Computed values

DFT-HSE06 predicts that MgTaV2O6 in #1 has a theoretical direct band gap of 1.57 eV and a theoretical SOC-corrected band gap of 1.45 eV.